PBEsol predicts that the (110) face of Zr2FeIn (P4/mmm) (film 11.1 angstroms in thickness) has a total magnetic moment per atom of 0.00 Bohr magnetons per atom.
r2SCAN gives NdAlGe2 (P-3m1) a total magnetic moment per atom of 0.84 Bohr magnetons per atom.
PBEsol predicts that BaEuCu2Ga4 (Amm2) has a total magnetic moment per atom of 0.87 Bohr magnetons per atom.
r2SCAN gives Sc4Mn4SiGe3 (Pm) (remark: not the ground state) a total magnetic moment per atom of 1.18 Bohr magnetons per atom.
LDA+SOC gives La2FeGaC (P4/mmm) a total magnetic moment per atom of 0.01 Bohr magnetons per atom.
PBEsol predicts that the (11-20) face of RbMgCrBr6 (P312) (film 13.3 angstroms in thickness) has a total magnetic moment per atom of 0.33 Bohr magnetons per atom.
r2SCAN predicts that a thin film exposing the (010) face of RbCo3O6 (slab thickness of about 13 Å, indexed in the ordered cell, Co atoms nearest the surface replaced with Rh) has a total magnetic moment per atom of 0.20 Bohr magnetons per atom.
LDA predicts that Co2Ge (P4/nmm) has a total magnetic moment per atom of 0.67 Bohr magnetons per atom.
r2SCAN predicts that Fe2Co3Ge (P-3m1) has a total magnetic moment per atom of 1.80 Bohr magnetons per atom.
HISS predicts that the (10-10) face of Co3Ni (P6_3/mmc) (film 8.5 angstroms in thickness) (remark: doubtful: the cells may be in different spin or electronic states, so their differences needn't come from the stated change) has a total magnetic moment per atom of 1.63 Bohr magnetons per atom.
HSE06 gives a thin film exposing the (010) face of Hf2TiIrO8 (~10 Å thick ({110} of the parent tetragonal lattice), outermost O replaced by S) a total magnetic moment per atom of 0.08 Bohr magnetons per atom.
PBEsol gives the (001) surface of CeSb (Fm-3m) (6.3 Å film) a total magnetic moment per atom of 0.47 Bohr magnetons per atom.
PBEsol gives the (10-11) face of Ti6WO12 (R-3) (film 11.3 angstroms in thickness) a total magnetic moment per atom of 0.09 Bohr magnetons per atom.
HISS predicts that a sheet of NiBi2F8 (C2/m) (2 layers) (remark: not the ground state) has a total magnetic moment per atom of 0.18 Bohr magnetons per atom.
MS-B86bl gives NpPd2Si2 (I4/mmm) (remark: not the ground state) a total magnetic moment per atom of 0.73 Bohr magnetons per atom.
vdW-DF-cx gives a thin film exposing the (100) face of Cs2MoOF5 (≈10-Å-thick layer, film plane {110} in the underlying cubic frame) a total magnetic moment per atom of 0.11 Bohr magnetons per atom.
HSE06 predicts that the (110) face of K2OsBr6 (C2/m) (film 11.7 angstroms in thickness) has a total magnetic moment per atom of 0.22 Bohr magnetons per atom.
TM gives Mn3WFe2B4 (Amm2) a total magnetic moment per atom of 0.88 Bohr magnetons per atom.
LDA gives the (11-20) surface of RuRhCoAl (P3m1) (4.1 Å film) a total magnetic moment per atom of 0.64 Bohr magnetons per atom.
LDA+U+SOC gives the (0001) face of 1T-Li2NiO2 (film 4.9 angstroms in thickness) a total magnetic moment per atom of 0.40 Bohr magnetons per atom.
HSE06 predicts that the (001) face of MnNi2 (I4_1/amd) (film 10.8 angstroms in thickness) has a total magnetic moment per atom of 1.81 Bohr magnetons per atom.
PBEsol predicts that the (001) face of UPt (Cmcm) (film 7.9 angstroms in thickness) has a total magnetic moment per atom of 0.74 Bohr magnetons per atom.
WC predicts that Y3MnAl3Ge2 (P-62m) has a total magnetic moment per atom of 0.18 Bohr magnetons per atom.
HISS predicts that the (110) face of RhCo4Ga5 (P4/mmm) (film 4.1 angstroms in thickness) has a total magnetic moment per atom of 0.72 Bohr magnetons per atom.